At the DFT-LDA level, Sc₂Ru₃Co in R3̄m (uniaxial [0001] strain of +2%) shows a magnetic moment of 0.00 Bohr magnetons per atom.
At the GGA-PBEsol level, Ta₄CoFe₃ in I4/mmm shows a magnetic moment of 0.53 Bohr magnetons per atom.
At the vdW-DF-cx level, TiFe4Ir in F-43m (+2.4% uniaxial strain along [001], other dimensions held) shows a magnetic moment of 1.17 Bohr magnetons per atom.
According to v2-sregTM, V₂Sn₃S₃Se₇ in P3m1 (same cell size and shape as V₂Pt₃S₃Se₇) has a magnetic moment of 0.16 Bohr magnetons per atom.
At the HSE level, Sr₃MgFe₂O₉ in P3̄m1 (-4.5% (0001) biaxial strain) shows a magnetic moment of 0.00 Bohr magnetons per atom.
According to r²SCAN, RuCoNiCu₂Al₅ in Amm2 (uniaxial [001] strain of -2.4%) has a magnetic moment of 0.05 Bohr magnetons per atom.
According to GGA-PBEsol, BaFe₂Ga₅ in Immm has a magnetic moment of 0.30 Bohr magnetons per atom.
According to WC, Fe₅Si in P3̄m1 has a magnetic moment of 1.58 Bohr magnetons per atom.